Simulation summary

Formula & System & Theory & Remark & Aluminum-27 nuclear quadrupole coupling eQV_zz/h [MHz] \\
\hline
corundum (alumina) & carbon-for-aluminum substitution ($\mathrm{C_{Al}}$), charge 0, spin 1/2, about C3 symmetry, nucleus: Al with 6 O at 1.76 to 2.19 Å, 2.95 Å from the atom with the most spin, mean of 3 alike & PBEsol on HSE06 geometries & the sign means little, as η is near 1 & -7.89 \\